First-principles data

monoclinic HfO₂ (space group P2₁/c), silver at the hafnium position, charge -2, spin 1/2, about C1 symmetry, nucleus: O with 4 Hf at 2.10 to 2.27 Å, 4.47 Å from the atom with the most spin; HSE06; ¹⁷O HFC principal value Aii (lowest in magnitude): -2.72 MHz; ¹⁷O principal hyperfine coupling constant (middle by magnitude): -2.78 MHz; ¹⁷O principal hyperfine coupling constant (largest in magnitude): -9.29 MHz; core correction A1c to the ¹⁷O Fermi-contact hyperfine coupling: 1.68 MHz
alpha-quartz GeO₂, germanium vacancy defect next to an interstitial hydrogen atom, charge state -3; r2SCAN (remark: such values missed their lab check; an unsure alignment); O 1s initial-state CLS (binding-energy scale, perfect-crystal reference) of one atom at a distance of 2.1 Å from the defect centre: -2.59 eV; O 1s initial-state CLS (binding-energy scale, perfect-crystal reference) of one atom at a distance of 2.2 Å from the defect centre: -3.64 eV; O 1s initial-state CLS (binding-energy scale, perfect-crystal reference) of one atom at a distance of 2.5 Å from the defect centre: -2.70 eV; O 1s initial-state CLS (binding-energy scale, perfect-crystal reference) of one atom at a distance of 2.6 Å from the defect centre: -2.69 eV; Ge 2p initial-state CLS (binding-energy scale, perfect-crystal reference) of one atom at a distance of 3.3 Å from the defect centre: -2.33 eV; germanium 2p initial-state chemical shift in binding energy, referenced to the perfect lattice and averaged over the 2 atoms in the lower-valued of 2 distinct sets lying 3.4 Å from the centre of the defect: -1.85 eV
quartz (SiO₂) (space group P3₂21), interstitial boron atom, M_tot = 0 μ_B at q = -1, M_tot = 1 μ_B at q = -2, metastable state at q = -2; HISS; ΔQ in the one-dimensional configuration coordinate diagram (-1/-2): 3.46 amu^½ Å; maximum atomic displacement between charge states -1 and -2: 0.46 Å
clean (110) face of GaSb, reaction AsH2C(CH3)3(g) → AsHC(CH3)3* + H* (dissociative adsorption; AsHC(CH3)3 goes to the Ga atom and H to the Sb atom) at two bonded surface atoms (bare Ga and bare Sb), 1.58 nm² supercell; transition-state theory on r²SCAN+rVV10 (remark: this method missed its lab check on barriers); log₁₀ of the first-order rate constant for reaction from the adsorbed state, in s⁻¹, at 400 °C: 4.0; log₁₀ of the first-order rate constant for reaction from the adsorbed state, in s⁻¹, at 550 °C: 5.7; log₁₀ of the first-order rate constant for reaction from the adsorbed state, in s⁻¹, at 700 °C: 6.8
hydroxylated monoclinic ZrO2(001), with 7.5 bridging OH per nm², surface O atom (bonded to H and 2 Zr, and to Hf of the adsorbate; level with the adsorbate-free surface's top heavy atom) beside the adsorbed product of the step O-H* + Hf(NMe2)4 → O-Hf(NMe2)3* + HNMe2, coverage 0.93 per nm²; r²SCAN ΔSCF on r²SCAN+rVV10 geometries (remark: its lab check passed, but had no case like this; the product may have lower forms); EB(O 1s) (adsorbate-free surface E_vac = 0, calibrated to one experimental line): 536.92 eV; O 1s chemical shift referenced to the substrate's own O 1s line: 1.90 eV; initial-state O 1s chemical shift referenced to the substrate signal: 0.87 eV; core-hole screening contribution to the O 1s BE shift relative to the substrate signal: 1.03 eV
N₂H₄* → 2 NH₂* on NH-precovered Mo(321) (12.6 NH/nm²), supercell area of 1.11 nm²; harmonic transition-state theory on r²SCAN+rVV10//rev-vdW-DF2 (remark: the same calculation in rev-vdW-DF2 missed its lab check on clean surfaces' barriers; the barrier may be too high, as the path starts above the reactants' lowest state; any barrier to entering the layer is left out); base-10 logarithm of the reaction probability per incident gas molecule at 300 °C, if not blocked by the layer: 0.0
zinc-blende GaAs (space group F-43m), N on As's site next to a vacancy of As, charge +3; r2SCAN; Bader partial charge q on one gallium atom lying 1.6 Å from the defect center: 0.87 e; average Bader charge of 2 Ga atoms 2.9 Å from the defect center: 0.87 e; average Bader charge of 2 As atoms 3.4 Å from the defect center: -0.66 e; average Bader charge of 2 Ga atoms 3.6 Å from the defect center: 0.61 e; Bader partial charge q on one gallium atom lying 4.0 Å from the defect center: 0.82 e; average Bader charge of 2 As atoms 4.4 Å from the defect center: -0.65 e
hydroxylated wurtzite ZnO(0001) with a bridging OH density of 5.6 × 10¹⁴ cm⁻², Si atom (in H8NSi3; bonded to 2 H and N, and to O of the surface; Si-N 1.80 Å, Si-surface O 1.60 Å) of reacted trisilylamine (split into H8NSi3 (on O and Zn) and H (on Zn)), areal coverage of 0.92 per square nanometer; r²SCAN on r²SCAN+rVV10 geometries (remark: the slab has an unscreened polarization field; other products may be lower); ground-state partial charge on Si from Bader analysis: 2.88 e; Bader charge of Si with the core hole (hole charge included): 2.48 e; change in adsorbate Bader electron population from the ground state to the core-hole state (overestimates electron transfer): 0.37
Si(100)-(2×1), with one Cl on each dimer atom, after 6.8 exchanges per nm² of Cl for F, one impact of a neutral 25 eV Ar atom, incident along the normal, aimed at a point 0.1 Å from the highest Si atom, on a line that passes 0.59 Å from F 1.5 Å above the top and 0.10 Å from Si at the top, slab at 0 K, depths below the host's highest atom, negative above it; r²SCAN molecular dynamics (remark: one trajectory, not a mean); kinetic energy of the target slab 1.2 fs into the simulation: 0.00 eV; kinetic energy of the target slab 7.1 fs into the simulation: 0.00 eV; kinetic energy of the target slab 13 fs into the simulation: 0.06 eV; kinetic energy of the target slab 20.4 fs into the simulation: 4.04 eV; kinetic energy of the target slab 30.5 fs into the simulation: 16.28 eV; kinetic energy of the target slab 43.4 fs into the simulation: 15.54 eV
gas-phase dissociative ionization e⁻ + PH2(SMe) → PH2 + SMe⁺ (rearranged) + 2 e⁻; B2GP-PLYP-D3(BJ)//ωB97X-D3(BJ) (remark: not checked against measurements); thermodynamic threshold energy at 0 K: 10.55 eV
ferroelectric Pca2_1 Hf₀.₅Zr₀.₅O₂(001) film sandwiched between Mo(110) electrodes under short-circuit conditions, 8 cation planes thick, ordered alloy, bcc Mo strained to fit the film, abrupt single-domain model, polarization counted from cubic fluorite, with Mo in place of all the outermost cations and 1 O added for each outermost cation at its top interface, polarized toward the top interface; RPBE on r²SCAN+rVV10 geometries (remark: the same calculation in HSE06 missed its lab check); n-type SBH (polarization away from the interface): 1.47 eV; n-type SBH (polarization into the interface): 2.11 eV; hole barrier height for polarization directed away from the interface: 2.70 eV; hole injection barrier at the electrode to which the polarization points: 2.06 eV
ordered Mg₀.₇₅Cd₀.₂₅Te (space group P4̄3m), phosphorus at the tellurium position, alloy with an ordered atomic arrangement; DD-RSH-CAM (remark: this method missed its lab check); lowest stable charge state: -1 e
a-In–Ga–Zn–O with cation ratio In:Ga:Zn = 1:2:1, O atom (bonded to 2 In and 1 Ga; to 1 In, 1 Ga and 1 Zn without the defect; 2.78 Å from the defect) at an O vacancy holding one H (charge +1; as H on metal; the missing O was bonded to 1 In and 2 Zn; nearest metals Zn at 1.9 Å, In at 1.9 Å, Zn at 1.9 Å, Ga at 3.5 Å and Ga at 3.7 Å); r2SCAN (remark: not checked against measurements; a learned potential made the glass; includes a lasting rearrangement of the glass; without the cell's charged background, about 0.2 eV higher per unit of positive charge; with the core hole its sign may differ); initial-state O 1s core-level binding energy shift relative to the O average in the defect-free film: -0.34 eV; O 1s binding energy shift without final-state effects, relative to the same atom in the absence of the defect: 0.33 eV
bare anatase TiO2(101), F atom (bonded to Si, and to Ti of the surface; one of 2 alike) of intact adsorbed SiF4, coverage 0.86 per nm²; r²SCAN ΔSCF on r²SCAN+rVV10 geometries (remark: its lab check passed, but had no case like this; at best metastable, as a reacted form is lower); EB(F 1s) (adsorbate-free surface E_vac = 0, calibrated to one experimental line): 691.34 eV
the aqueous cleavage of the Zr-O bond of Zr(OH)3-OZr(OH)3 (a cluster model of ZrO2) by HF, 4 further explicit waters, etchant at 1 mol/L, a path on which the metal first binds the new group; r²SCAN-D4/SMD//B3LYP-D4 (remark: this method missed its lab check; includes the metal's uptake of water; the metal may hold too few waters; forms with a further bridge, which can be much lower, were left out); G_rel of the reactant complex (RC) at 25 °C, with the infinitely separated reactants set to zero: -86.4 kJ mol⁻¹; free energy of the Zr–F bond-forming transition state TS1 relative to the isolated reactants at 25 °C: -63.1 kJ mol⁻¹; G_rel of the 1st intermediate (intact bond, new metal-bound group other than H2O, T = 25 °C, referenced to separated reactants): -122.0 kJ mol⁻¹; Gibbs free energy change from the isolated reactants to the second transition state (involving 2 H transfers) at 25 °C: -101.1 kJ mol⁻¹; Gibbs free energy of the second intermediate (bond intact, new non-water ligand on the metal) relative to the separated reactants at 25 °C: -129.6 kJ mol⁻¹; G(TS3, 2 H transfers) − ΣG(isolated reactants) at 25 °C: -87.4 kJ mol⁻¹
a shorted capacitor of polar (Pca21) Hf0.5Zr0.5O2 (001) between O-ended RuO2(100) electrodes, 8 cation planes thick, ordered alloy, rutile RuO2 strained to fit the film, abrupt single-domain model, polarization counted from cubic fluorite, with 1/2 O added for each outermost cation at its top interface, polarized away from the top interface; LDA on r²SCAN+rVV10 geometries (remark: not checked against measurements; sensitive to spin; the film became distorted at an interface); out-of-plane electric field E_film (negative if opposed to the polarization P): -9.7 MV/cm